{"compound": "Ga₂AsSeCl", "space_group": "Pmn2₁", "method": "r²SCAN", "average electron effective mass [mₑ]": 0.23}
{"compound": "ErSeI", "space_group": "Pmmn", "method": "r²SCAN", "average electron effective mass [mₑ]": 0.97}
{"compound": "Hg₄B₆O₁₃", "space_group": "I4̄3m", "method": "r²SCAN", "average electron effective mass [mₑ]": 0.55}
{"compound": "TlGe₂I₅", "space_group": "I4/mcm", "method": "r2SCAN+rVV10", "average electron effective mass [mₑ]": 0.27}